Simulation summary

| Compound | Symmetry | Method | Remark | Result |
|---|---|---|---|---|
| MnNi5Cu6 | Immm | SevenNet-0 (machine-learned potential) | - | bulk modulus 148 GPa |
| Mg2TaSe3 | P-3m1 | SevenNet-0 (machine-learned potential) | without LO-TO splitting | highest zone-center phonon 300 cm⁻¹ |
| C9H14F6N2O4 | P21 | r²SCAN+D3(BJ) | doubtful | hole mass (harmonic mean over directions) 8.837 m_e |
| ordered Zn0.5Cd0.5Se2 | P21/c | r²SCAN | - | calculated band gap 1.06 eV |